Simulation summary

| Formula | Method | Remark | Result |
|---|---|---|---|
| Cr (110)/SiO$_2$ (0001) (quartz structure) interface | r²SCAN+rVV10 | this method failed a lab check: a work of adhesion's change between two substrates | reversible work per unit area to separate the interface into two free surfaces 0.280 J/m^2; adhesion work (no more than twice the surface energy of the metal) 0.283 J/m^2; equilibrium contact angle 155 ° |
| Pt (100)/LaZn (100) junction | r²SCAN+rVV10 | - | work per unit area to separate the interface into two free surfaces 4.82 J/m^2; shortest nearest-neighbour distance across the interface 2.44 angstrom; work function of the film minus that of the substrate 1.72 eV |
| TmIn$_3$ (100)/rhombohedral CuAlO$_2$ (01-12) junction | r²SCAN+rVV10 | this method failed a lab check: work of separation | work per unit area to separate the interface into two free surfaces 1.21 J/m^2 |
| Ag$_3$Sn (001)/ZnCl$_2$ (110) junction | r²SCAN+rVV10 | this method failed a lab check: work of separation | work per unit area to separate the interface into two free surfaces 0.583 J/m^2 |